Computed values

[r2SCAN meta-GGA] Al2YLaO6 [Imm2, no. 44]: calculated bandgap = 4.7 eV
[HSE06 hybrid DFT] MnSr2O3 [Pmn21, no. 31]: calculated bandgap = 2.3 eV
[HSE06 hybrid DFT] NiBi6Ca5O12Cl6 [Amm2, no. 38]: calculated bandgap = 3.7 eV
[HSE06 hybrid DFT] K2GeSiB6 [R3m, no. 160]: calculated bandgap = 3.2 eV
[r2SCAN+U] CuCo3O4 [I-42m]: calculated bandgap = 0.4 eV
[GW (G0W0 from r2SCAN)] TiIn6CdNa8S16 [P2/m, no. 10], start: r²SCAN: calculated bandgap = 1.9 eV
[DD-r2SCANH with spin-orbit coupling] corundum-type Nb2Mg4O9: calculated bandgap = 6.5 eV
[r2SCAN+U] Mn3K2F9 [Cmmm, no. 65]: calculated bandgap = 0.0 eV
[r2SCAN+U+rVV10] Cr2Ru2O11 [P-1]: calculated bandgap = 0.5 eV
[r2SCAN meta-GGA] Mn8Nb3Zr [Cm, no. 8]: calculated bandgap = 0.0 eV
[HSE06 hybrid DFT] Mg15CaSi8 [R3m, no. 160]: calculated bandgap = 0.4 eV
[r2SCAN meta-GGA] YZrIrO6 [Pbca]: calculated bandgap = 0.4 eV
[r2SCAN+rVV10] InBS3 [P-1, no. 2]: calculated bandgap = 1.9 eV
[DD-RSH-CAM with spin-orbit coupling] Bi2O3 [Fdd2, no. 43]: calculated bandgap = 3.6 eV; vs experiment: Bi2O3 (α, monoclinic, P21/c): band gap = 2.85 eV
[r2SCAN meta-GGA] Mg3MnNi4 [Im-3m]: calculated bandgap = 0.0 eV
[r2SCAN meta-GGA] FeCrGe [I4/mmm, no. 139]: calculated bandgap = 0.0 eV